formula	space group	functional	remark	result
HCl	Pnma	HSE06+D3	doubtful: two programs disagree under rev-vdW-DF2	b-axis length 6.113 Å
AlO (aluminum monoxide)	Imm2, no. 44	HSE06+BSE	-	binding energy of the first direct exciton 1.003 eV; lowest bright exciton energy 2.356 eV